amorphous Bi36Zr35Hf29 oxide by r2SCAN with HSE06's shift (remark: a learned potential made the glass) => calculated optical band gap Eg from the Tauc plot 3.53 eV, refractive index (633 nm) 2.293
a-Zr0.89Al0.11OxNy (N/(N+O) = 0.12) by r2SCAN with HSE06's shift (remark: a learned potential made the glass) => calculated optical band gap Eg from the Tauc plot 3.98 eV, refractive index (633 nm) 2.261
a-Si0.58Mg0.33Y0.09OxNy (N/(N+O) = 0.2) by r2SCAN with HSE06's shift (remark: a learned potential made the glass) => calculated optical band gap Eg from the Tauc plot 5.34 eV, refractive index (633 nm) 1.717
amorphous Si68Al32 oxynitride with 25% N by r2SCAN with HSE06's shift (remark: a learned potential made the glass) => calculated optical band gap Eg from the Tauc plot 5.77 eV, refractive index (633 nm) 1.669
a-Ta2O5-ZrO2-Nb2O5 (31.9 mol% ZrO2 and 5 mol% Nb2O5, balance Ta2O5) by r2SCAN with HSE06's shift (remark: a learned potential made the glass) => calculated optical band gap Eg from the Tauc plot 4.72 eV, refractive index (633 nm) 2.110
a-Al0.67B0.33OxNy (N/(N+O) = 0.38) by r2SCAN with HSE06's shift (remark: a learned potential made the glass) => calculated optical band gap Eg from the Tauc plot 5.06 eV, refractive index (633 nm) 1.790
amorphous Al54Y46 oxynitride with 12% N by r2SCAN with HSE06's shift (remark: a learned potential made the glass) => calculated optical band gap Eg from the Tauc plot 4.53 eV, refractive index (633 nm) 1.896
a-Ta0.8Si0.09Al0.06Hf0.05O2.37 by r2SCAN with HSE06's shift (remark: a learned potential made the glass) => calculated optical band gap Eg from the Tauc plot 4.74 eV, refractive index (633 nm) 2.033